| Crystal | Symmetry | Case | Theory | Result | measured |
|---|---|---|---|---|---|
| La$_2$Ni$_3$Ga | Fmmm, No. 69 | - | r2SCAN | reflectance (450 nm) 56 %; reflectance (550 nm) 60 %; reflectance (633 nm) 62 %; reflectance (650 nm) 62 % | - |
| TiPt$_2$Al$_4$ | R$\bar{3}$m, No. 166 | - | r2SCAN | shear modulus 62.7 GPa; Young's modulus 166 GPa; Poisson ratio 0.32; density 8.21 g/cm³; hydrostatic bulk modulus 155 GPa; universal anisotropy index 0.23 | - |
| NaB3O3(OH)4 | C2/c | - | r2SCAN shifted to the HSE06 gap | refractive index at 589 nm (perpendicular to the ab plane) 1.45; refractive index at 589 nm (along a) 1.54; refractive index at 589 nm (along b) 1.54 | refractive index 1.538 (ameghinite, single crystal, at 589 nm, greatest principal value) |
| Mg$_2$Ti$_2$Ir$_3$ | R$\bar{3}$m, No. 166 | - | r2SCAN | elastic constant (C11) 255 GPa; elastic constant (C12) 107 GPa; elastic constant (C13) 89.9 GPa; elastic constant (C33) 187 GPa; elastic constant (C44) 54.3 GPa; elastic constant (C14) 14.5 GPa | - |
| TlTaS$_2$ | P6$_3$/mmc, No. 194 | - | r2SCAN+rVV10 | volume 20.4 Å³ per atom | - |
| HfPd$_2$Cu | P4/mmm, No. 123 | - | r2SCAN | colour CIELAB (L*) 76; colour CIELAB (a*) -6; colour CIELAB (b*) 6; colour CIELAB (C*) 9 | - |
| FePdPt$_2$ | R3m, No. 160 | - | r2SCAN | mean Bader charge (Fe) 0.72 e; mean Bader charge (Pd) 0.02 e; mean Bader charge (Pt) -0.37 e | - |
| CrAgAu6 | P4/mmm | - | r2SCAN | unscreened plasma energy of free electrons 5.89 eV; least unscreened plasma energy over polarisations 5.65 eV; plasmonic quality −ε1/ε2 at 633 nm 1.3; sunlight absorbed by an opaque piece 27 %; daylight through a 10 nm film 39 %; width of hyperbolic range 0.00 eV | - |
| Sr$_2$Mg$_3$GaSn$_4$ | P$\bar{4}$m2, No. 115 | 119Sn nuclear gamma resonance (NGR) spectrum | r2SCAN | mean isomer shift against CaSnO3 or SnO2 2.06 mm/s | - |
| Hf$_2$TiN$_3$ | I4/mmm, No. 139 | - | r2SCAN | states at the Fermi level per eV per atom of its element (Hf 5d) 0.31; states at the Fermi level per eV per atom of its element (Ti 3d) 1.10; states at the Fermi level per eV per atom of its element (N 2p) 0.089 | - |
| MgPt$_7$Sb$_2$P$_2$ | I4/mmm, No. 139 | - | r2SCAN | states at Fermi level with spin-orbit coupling 0.45 per eV per atom | - |
| K$_4$CeDy$_3$S$_8$ | R$\bar{3}$m, No. 166 | - | r2SCAN+rVV10 | net moment without the 4f moments of Dy 1 μB per formula unit; magnetisation without the 4f moments of Dy 0.028 T | - |
| CrRhAsO$_6$ | P$\bar{3}$1c, No. 163 | - | r2SCAN+U | resistivity times mean free path along worst axis 45.0 ×10⁻¹⁶ Ω m²; spin polarisation of current 100 % | - |
| La$_4$ZnAl$_2$ | R$\bar{3}$m, No. 166 | - | r2SCAN | electrons per atom (filled shells, La 5d) 2.3; band centre from the Fermi level (filled shells, La 5d) -1.39 eV; electrons per atom (filled shells, La 4f) 0.1; band centre from the Fermi level (filled shells, La 4f) -0.86 eV; electrons per atom (filled shells, Zn 3d) 10; band centre from the Fermi level (filled shells, Zn 3d) -7.19 eV | - |
| Y6InP2S3 | C2/m | - | r2SCAN | electrons per atom (filled shells, Y 4d) 2.0; electrons per atom (filled shells, In 5s) 1.2; band centre from the Fermi level (filled shells, In 5s) -5.59 eV; electrons per atom (filled shells, In 5p) 2.4; band centre from the Fermi level (filled shells, In 5p) -1.24 eV; electrons per atom (filled shells, P 3p) 4.0 | - |
| Sr$_2$PdAs$_2$ | C2/m, No. 12 | - | r2SCAN+rVV10 | plasma frequency 2.42 eV; rms Fermi velocity 3.60 ×10⁵ m/s; resistivity times mean free path 34.6 ×10⁻¹⁶ Ω m²; lowest plasma frequency 0.94 eV; highest plasma frequency 3.67 eV; resistivity times mean free path along best axis 17.7 ×10⁻¹⁶ Ω m² | - |
| Ni$_3$Bi$_2$S$_2$ | R$\bar{3}$m, No. 166 | - | r2SCAN | resistivity times mean free path along worst axis 14.6 ×10⁻¹⁶ Ω m² | - |
| BaS5Th2 | P21/c | - | r2SCAN+rVV10 | elastic constant (C46) 0.9 GPa | - |
| Rb$_7$K$_5$O$_6$ | Amm2, No. 38 | - | r2SCAN+rVV10 shifted to the HSE06 gap | refractive index at long wavelengths 1.75; electronic permittivity 3.06; refractive index at 589 nm 1.98; birefringence at long wavelengths 0.067; birefringence at 589 nm 0.242; onset of direct absorption at 1 per μm 2.08 eV | - |
| Sr$_2$ZnIn$_2$ | C2/m, No. 12 | - | r2SCAN | elastic constant (C44) 28.6 GPa; elastic constant (C55) 20.4 GPa; elastic constant (C66) 18.9 GPa; elastic constant (C15) -1.5 GPa; elastic constant (C25) 4.7 GPa; elastic constant (C35) 0.0 GPa | - |
| NaBa$_2$O | Cmme, No. 67 | - | r2SCAN+rVV10 | states at the Fermi level per eV per atom of its element (Ba 5d) 0.50; states at the Fermi level per eV per atom of its element (O 2p) 0.042 | - |
| Ga$_4$Sn | C2/m, No. 12 | - | r2SCAN | electrons per atom (filled shells, Ga 4s) 1.1; band centre from the Fermi level (filled shells, Ga 4s) -6.30 eV; electrons per atom (filled shells, Ga 4p) 2.0; band centre from the Fermi level (filled shells, Ga 4p) -3.97 eV; electrons per atom (filled shells, Sn 5s) 1.6; band centre from the Fermi level (filled shells, Sn 5s) -6.24 eV | - |
| LiNbO$_3$ (lithium niobate) | P4mm, No. 99 | - | r2SCAN | bulk over shear modulus 1.89; longitudinal sound speed 6.99 km/s; transverse sound speed 3.90 km/s; mean sound speed 4.34 km/s; Debye temperature 556 K; minimum lattice thermal conductivity 1.5 W/(m K) | LiNbO3 (R3c): transverse speed of sound 3.57 km/s, Debye temperature 560 K (calorimetric, approximate; same value from elastic constants); LiNbO3 (trigonal, R3c): longitudinal speed of sound 6.617 km/s (single crystal, 293 K, Hill average of single-crystal constants, adiabatic, resonance) |
| RhPt$_3$B$_2$ | Pm, No. 6 | - | r2SCAN | reflectance (450 nm) 44 %; reflectance (550 nm) 50 %; reflectance (633 nm) 50 %; reflectance (650 nm) 50 % | - |
| V$_2$Mn$_2$Ga | I4mm, No. 107 | - | r2SCAN | unscreened plasma energy of free electrons 3.13 eV; least unscreened plasma energy over polarisations 0.77 eV; lowest plasmon 15.72 eV; sunlight absorbed by an opaque piece 48 %; daylight through a 10 nm film 18 %; width of hyperbolic range 0.23 eV | - |
| Sc$_5$O$_5$N | C2/m, No. 12 | - | r2SCAN | plasma frequency 4.23 eV; rms Fermi velocity 5.58 ×10⁵ m/s; resistivity times mean free path 15.9 ×10⁻¹⁶ Ω m²; lowest plasma frequency 3.53 eV; highest plasma frequency 4.85 eV; resistivity times mean free path along best axis 12.8 ×10⁻¹⁶ Ω m² | - |
| TiW$_3$ | P4/mmm, No. 123 | - | r2SCAN | theoretical band gap 0.00 eV | - |
| La$_2$UN$_4$ | Pbam, No. 55 | - | r2SCAN shifted to the HSE06 gap | theoretical onset above band gap 0.51 eV; onset of direct absorption at 10 per μm 2.98 eV; direct absorption at 589 nm 0.00 per μm; efficiency of an ideal solar cell 0.5 μm thick by direct absorption 6.3 % | - |
| HgSc(CO3)2 | P-1 | - | r2SCAN shifted to the HSE06 gap | onset of direct absorption at 1 per μm 3.76 eV; theoretical onset above band gap 0.04 eV; onset of direct absorption at 10 per μm 3.76 eV; direct absorption at 589 nm 0.00 per μm; efficiency of an ideal solar cell 0.5 μm thick by direct absorption 0.4 % | - |
| CuInZrSe$_3$ | P2$_1$/m, No. 11 | - | r2SCAN | mean Bader charge (Cu) 0.32 e; mean Bader charge (In) 0.71 e; mean Bader charge (Zr) 1.99 e; mean Bader charge (Se) -1.01 e | - |
| NbPt$_6$Ag | P4/mmm, No. 123 | - | r2SCAN | mean Bader basin volume (Nb) 11.3 Å³; mean Bader basin volume (Pt) 16.6 Å³; mean Bader basin volume (Ag) 13.8 Å³ | - |
| Sr$_2$Al$_3$Ge | Pmm2, No. 25 | - | r2SCAN | bulk modulus 47 GPa | - |